r2SCAN+DMFT at 600 K with a fixed double counting, paramagnetic run on scandium manganese silicide (ScMnSi) (P-62m), double counting: fixed, kelvin: 600 finished: paramagnet's gap by DMFT = 0.0 eV, paramagnet's largest lasting local moment along one axis by DMFT = 2.36 μB, largest instantaneous local moment along one axis by DMFT = 2.88 μB
r2SCAN+U run on strontium vanadium oxide (SrV₄O₉) (P4/n), element: O, face: (1 0 0) finished: energy of a vacancy of O in a face = 3.41 eV
r2SCAN+U run on vanadium oxide (V₅O₁₂) (P2₁/c) finished: energy of formation = -2.30 eV per atom
HSE06 with spin-orbit coupling where it matters, averaged at 300 K, over all directions run on thallium lead telluride (Tl₄PbTe₃) (I4/mcm) finished: mean hole mass in HSE06 = 0.21 mₑ
r2SCAN run on Hf2MoC3 (P-3m1) finished: bulk modulus = 280 GPa
r2SCAN+rVV10 run on chalcopyrite SnZnSb₂, spin polarization neglected finished: volume = 31.1 Å³ per atom
r2SCAN run on nickel silicide (Ni₃Si₄) (R-3m) finished: shear modulus = 70 GPa, Young's modulus = 184 GPa
r2SCAN, harmonic run on cadmium zinc oxide (Cd₁₅ZnO₁₆) (Im-3m), element: Zn finished: root-mean-square displacement of Zn along one axis at 298 K by r2SCAN = 0.095 Å
r2SCAN run on Sc₂BaSi₃O₁₀ (P2₁/m) finished: net moment = 0.00 μB per atom
r2SCAN run on lanthanum tantalum oxide (LaTa₂O₆) (C2/m) finished: energy of formation = -3.24 eV per atom
HSE06 run on SnAg₂Te₂S (Cmc2₁) finished: calculated band gap = 0.56 eV
r2SCAN run on Ni5Be4Zn (P4/mmm), (001) surface finished: adsorption energy of H by r2SCAN = -0.475 eV, adsorption energy of CO by r2SCAN = -1.30 eV, adsorption energy of H less that of CO by r2SCAN = 0.82 eV
r2SCAN run on calcium-ferrite-type Co₂CaO₄ finished: net moment = 0.00 μB per atom
r2SCAN+rVV10 run on Mg2MnF6 (P42/mnm) finished: volume = 11.4 Å³ per atom
r2SCAN run on barium zinc oxide (Ba₂ZnO₃) (C2/c), (010) surface finished: surface energy = 0.63 J/m²
G0W0 with spin-orbit coupling run on SiTe (Cmc21) finished: calculated band gap = 1.17 eV [experiment: SiTe (amorphous): optical gap = 1.24 eV (mobility edge to mobility edge transition, pump-probe reflectivity)]